First-principles data

1. bare (010) β-Ga2O3, surface O atom (bonded to 2 Ga, and to Al of the adsorbate; level with the adsorbate-free surface's top heavy atom) beside reacted AlEt3 (split into C4H10Al (on Ga and O) and C2H5 (on Ga)), adsorbed at an areal density of 0.73/nm²: r2SCAN+rVV10 (remark: the surface is metastable, as it has a lower form; other products may be lower) shortest O–Ga bond 1.90 Å, d_max(O–Ga) 1.93 Å, d(O–Al_ads) 1.76 Å